## Ag4Au2TaNbSe8 [P-4m2]
PBEsol results
ε(0): 7.1

## Na2ScGaS4 [I-4, #82]
r²SCAN results
ε(0): 7.6

## Mg2ZnHgS4 [P-42m, #111]
PBEsol results
ε(0): 9.5

## LiLa2AuO2Te2 [P-4m2, #115]
r²SCAN results
ε(0): 20.6

## kesterite-type Li2CuPS4
LDA results
ε(0): 8.1

## LiNbO3-type ZnTiO3 [R3c], -4.5% uniaxial strain along [0001]
r2SCAN+D3(BJ)-ATM results
ε(0): 38.8
measured: unstrained ZnTiO3 (R-3): static permittivity = 19 (ceramic, at 10 GHz)

## ordered Mg0.75Cd0.25S [R-3m, #166], on the lattice of Mg3ZnS4
PBEsol results
ε(0): 14.8

## FrCuO2 [Cmcm, #63]
PBEsol+U results
ε(0): 7.6

## Rb3YCl6 [R-3, #148], on the lattice of Rb3YBr6
PBEsol results
ε(0): 8.2

## ZnGa2STe2Se [P1]
r²SCAN results
ε(0): 10.7

## La2Br4ICl [Amm2], +1.2% shear strain between [010] and [100]
PBEsol results
ε(0): 8.7

## Cs2ScInI4Br2 [P-1, #2]
r²SCAN results
ε(0): 13.3